Simulation summary

La3Pt2Sn7 (Cmmm) by r²SCAN → electric field gradient Vzz at Pt -1.57 ×10²¹ V/m², Pt quadrupolar asymmetry parameter ηQ 0.14
Hg4TeSeS2 (I-42m) by r²SCAN+rVV10 → electric field gradient Vzz at Hg 2.32 ×10²¹ V/m², Hg quadrupolar asymmetry parameter ηQ 0.94, Hg quadrupolar coupling magnitude 21.7 MHz, highest pure quadrupole resonance frequency of mercury 12.4 MHz
RaHgF5 (Immm) by r²SCAN → electric field gradient Vzz at Hg -3.90 ×10²¹ V/m², Hg quadrupolar asymmetry parameter ηQ 0.93, Hg quadrupolar coupling magnitude 36.5 MHz, highest pure quadrupole resonance frequency of mercury 20.7 MHz
YAgAu2 (Pmmn) by r²SCAN → electric field gradient Vzz at Au 3.72 ×10²¹ V/m², Au quadrupolar asymmetry parameter ηQ 0.27
FePd5Au2 (I4/mmm) by r²SCAN → electric field gradient Vzz at Au 7.94 ×10²¹ V/m², Au quadrupolar asymmetry parameter ηQ 0.27, Au quadrupolar coupling magnitude 105 MHz, highest pure quadrupole resonance frequency of gold 53.1 MHz
NiIrO4 (I41md) by r²SCAN+U → electric field gradient Vzz at Ir -22.9 ×10²¹ V/m², Ir quadrupolar asymmetry parameter ηQ 0.54
Y5IrSe4 (I4/mmm) by r²SCAN → electric field gradient Vzz at Ir 31.8 ×10²¹ V/m², Ir quadrupolar asymmetry parameter ηQ 0.00, Ir quadrupolar coupling magnitude 628 MHz, highest pure quadrupole resonance frequency of iridium 314 MHz
V4AuC2As (P-6m2) by r²SCAN → electric field gradient Vzz at Au -21.3 ×10²¹ V/m², Au quadrupolar asymmetry parameter ηQ 0.00, Au quadrupolar coupling magnitude 282 MHz, highest pure quadrupole resonance frequency of gold 141 MHz, electric field gradient Vzz at C 0.14 ×10²¹ V/m²
CrRh2Au (P4/mmm) by r²SCAN → electric field gradient Vzz at Au 3.48 ×10²¹ V/m², Au quadrupolar asymmetry parameter ηQ 0.00, Au quadrupolar coupling magnitude 46.0 MHz, highest pure quadrupole resonance frequency of gold 23.0 MHz
C15 TmIr2 by r²SCAN → electric field gradient Vzz at Ir -22.3 ×10²¹ V/m², Ir quadrupolar asymmetry parameter ηQ 0.00, Ir quadrupolar coupling magnitude 440 MHz, highest pure quadrupole resonance frequency of iridium 220 MHz
MoIr2Pt (Ama2) by r²SCAN → electric field gradient Vzz at Pt 1.80 ×10²¹ V/m², Pt quadrupolar asymmetry parameter ηQ 0.80
Rh2IrPd (R-3m) by r²SCAN → electric field gradient Vzz at Ir 4.50 ×10²¹ V/m², Ir quadrupolar asymmetry parameter ηQ 0.00, Ir quadrupolar coupling magnitude 88.7 MHz, highest pure quadrupole resonance frequency of iridium 44.3 MHz